rhombohedral potassium iodate by HSEsol (remark: of the electrons alone, at long wavelengths) → refractive index 1.82, Δn 0.139 [expt.: KIO3 (P1): refractive index = 1.8317 (at 589 nm, middle principal value)]